At the r²SCAN level, orthorhombic cesium permanganate (CsMnO4) (Pnma, orthorhombic) shows an elastic constant C44 of 2.9 GPa, an elastic constant C55 of 8.0 GPa and an elastic constant C66 of 9.5 GPa.

At the r²SCAN+rVV10 level, Y6CuSb2 (P-62m) shows an elastic constant C11 of 114 GPa, an elastic constant C12 of 41.1 GPa, an elastic constant C13 of 46.0 GPa, an elastic constant C33 of 87.0 GPa and an elastic constant C44 of 47.6 GPa.

According to r²SCAN+rVV10, triclinic C34H44 (P-1, triclinic) has an elastic constant C44 of 3.8 GPa, an elastic constant C55 of 3.1 GPa, an elastic constant C66 of 11.5 GPa, an elastic constant C14 of 1.7 GPa, an elastic constant C15 of 0.9 GPa and an elastic constant C16 of 5.8 GPa.

At the r²SCAN level, monoclinic ordered Sr0.5Ca0.5CO3 (C2/c, monoclinic) shows an elastic constant C46 of 5.8 GPa.